First-principles data

crystal; case; theory; remark; isotropic ¹³C hyperfine coupling a [MHz]; axial ¹³C hyperfine coupling b (A∥ = a + 2b) [MHz]
4H-SiC; vacancy–titanium defect pair (VSi–TiSi), 4H polytype, charge -3, spin 1/2, on the hexagonal site of Si and the quasi-cubic site of Si, about C1 symmetry, nucleus: C with 3 Si at 1.80 to 1.82 Å, 3.37 Å from the atom with the most spin; PBEsol on HSE06 geometries; rough, as it's sensitive to the k-mesh; 19.8; 10.0